Task: estimate the DFT (LDA) result for Pca2₁ ZrO2 with 6.25% Nb on cation sites and 3.12% N on anion sites (no applied stress, one SQS realization with cell contents Zr30Nb2O62N2) (remark: not checked against measurements).
Answer: B_VRH 224 GPa and Hill shear modulus, G_H 110 GPa

Task: estimate the DFT-PBEsol result for Pca2₁ ZrO2 with 6.25% Al on cation sites and 3.12% F on anion sites (no applied stress, one SQS realization with cell contents Zr30Al2O62F2) (remark: not checked against measurements).
Answer: B_VRH 192 GPa and Hill shear modulus, G_H 87 GPa

Task: estimate the r2SCAN+rVV10 result for Si:ZrO2, tetragonal P42/nmc, 12.5% cation-site substitution, dopants ordered into adjacent cation planes in turn perpendicular to the polar-phase c axis (Zr28Si4O64 supercell, zero stress) (remark: not checked against measurements; the tetragonal cell is distorted, and is tetragonal only on average).
Answer: B_VRH 185 GPa and Hill shear modulus, G_H 62 GPa

Q: What does DFT-HSE06 give for polar orthorhombic (Pca21) Hf0.5Zr0.5O2 with Si on 3.12% of the cation sites and uncompensated vacancies on 1.56% of the O sites (stress-free, one quasi-random Zr16Hf15SiO63 cell) (remark: not checked against measurements)?
A: The B_VRH is 196 GPa and the Hill shear modulus, G_H is 105 GPa.

Task: estimate the DFT-PBEsol result for HfO2:Y (Pca2₁, 12.5% cation-site substitution, 3.12% of O sites vacant for charge balance) (no applied stress, one SQS realization with cell contents Hf28Y4O62) (remark: not checked against measurements).
Answer: B_VRH 203 GPa and Hill shear modulus, G_H 87 GPa

Q: What does r2SCAN+rVV10 give for HfO2:Sc (Pca2₁, 12.5% cation-site substitution, 3.12% of O sites vacant for charge balance) (no applied stress, one SQS realization with cell contents Hf28Sc4O62) (remark: not checked against measurements)?
A: The B_VRH is 219 GPa and the Hill shear modulus, G_H is 104 GPa.

Task: estimate the DFT-HSE06 result for polar orthorhombic (Pca21) ZrO2 with B on 6.25% of the cation sites and compensating vacancies on 1.56% of the O sites (stress-free, one quasi-random Zr30B2O63 cell) (remark: not checked against measurements).
Answer: B_VRH 193 GPa and Hill shear modulus, G_H 93 GPa

Q: What does DFT-HSE06 give for ZrO2:Ni (Pca2₁, 3.12% cation-site substitution, 1.56% of O sites vacant for charge balance) (no applied stress, one SQS realization with cell contents Zr31NiO63) (remark: not checked against measurements)?
A: The B_VRH is 201 GPa and the Hill shear modulus, G_H is 101 GPa.

Task: estimate the DFT (LDA) result for polar o-phase (Pca21) Hf0.5Zr0.5O2 containing uncompensated O vacancies at a site concentration of 3.12% (no applied stress, one SQS realization with cell contents Hf16Zr16O62) (remark: not checked against measurements).
Answer: B_VRH 220 GPa and Hill shear modulus, G_H 111 GPa

Q: What does DFT-PBEsol give for the polar Pca2₁ phase of ZrO2 with 6.25 cat.% Y and compensating vacancies on 1.56% of O sites, the Y filling adjacent cation planes perpendicular to b in turn (Zr30Y2O63 supercell, zero stress) (remark: not checked against measurements)?
A: The B_VRH is 200 GPa and the Hill shear modulus, G_H is 95 GPa.

Q: What does DFT (LDA) give for polar orthorhombic (Pca21) HfO2 with La on 3.12% of the cation sites, Al on 3.12% of the cation sites and compensating vacancies on 1.56% of the O sites (stress-free, one quasi-random Hf30LaAlO63 cell) (remark: not checked against measurements)?
A: The B_VRH is 205 GPa and the Hill shear modulus, G_H is 109 GPa.

Task: estimate the r2SCAN+rVV10 result for Hf0.75Zr0.25O2:Ga (Pca2₁, 6.25% cation-site substitution, 1.56% of O sites vacant for charge balance) (no applied stress, one SQS realization with cell contents Hf23Zr7Ga2O63) (remark: not checked against measurements).
Answer: B_VRH 209 GPa and Hill shear modulus, G_H 101 GPa

Q: What does DFT-r2SCAN give for the polar o-phase of ZrO2 (Pca2_1) with Si substituting 3.12% of the cations and 3.12% of the O sites left vacant without charge compensation (no applied stress, one SQS realization with cell contents Zr31SiO62) (remark: not checked against measurements)?
A: The B_VRH is 194 GPa and the Hill shear modulus, G_H is 95 GPa.

Task: estimate the r2SCAN+rVV10 result for t-phase ZrO2 (space group P42/nmc) with 6.25 cation% Lu and 6.25 cation% Nb (no applied stress, one SQS realization with cell contents Zr28Lu2Nb2O64) (remark: not checked against measurements).
Answer: B_VRH 189 GPa and Hill shear modulus, G_H 69 GPa

Task: estimate the r2SCAN+rVV10 result for Pca2_1 ZrO2:Ce (12.5% of cation sites) with the dopants placed in successive adjacent cation planes perpendicular to the polar phase's c axis (Zr28Ce4O64 supercell, zero stress) (remark: not checked against measurements).
Answer: B_VRH 207 GPa and Hill shear modulus, G_H 99 GPa

Task: estimate the DFT-PBEsol result for Al,V-codoped polar orthorhombic HfO2 (Pca2₁) with 6.25% Al and 6.25% V on the cation sites (no applied stress, one SQS realization with cell contents Hf28Al2V2O64) (remark: not checked against measurements; uncertain, as one strain is very soft).
Answer: B_VRH 170 GPa and Hill shear modulus, G_H 77 GPa